{"formula": "(1 0 1) Pt3GaSi5 surface", "sg": "Imm2, no. 44", "case": "sites: 2", "xc": "RPA, on RPBE's structures", "RPA adsorption energy of H [eV]": -0.01, "ΔE_ads of CO at the RPA level [eV]": 0.27, "atomic hydrogen adsorption energy minus CO adsorption energy within the random-phase approximation (RPA) [eV]": -0.28}
{"formula": "(0 0 1) Ti3CN2 surface", "sg": "I4/mmm, no. 139", "case": "sites: 1", "xc": "RPA, on RPBE's structures", "RPA adsorption energy of H [eV]": 0.78}